DFT results

a-InGaZnO$_4$ cooled at a rate of 270 × 10¹² K/s, O atom (bonded to 2 In and 1 Zn; to 2 In, 1 Ga and 1 Zn without the defect; 2.49 Å from the defect) at an O vacancy holding one H (charge +1; as H on metal; the missing O was bonded to 1 In and 2 Ga; nearest metals Ga at 1.8 Å, Ga at 2.0 Å, In at 2.5 Å, In at 3.2 Å and Zn at 3.2 Å)
functional: LAK on r2SCAN geometries
remark: such values missed their lab check; a learned potential made the glass; includes a lasting rearrangement of the glass
quadrupole coupling C_Q of ¹⁷O: 5.38 MHz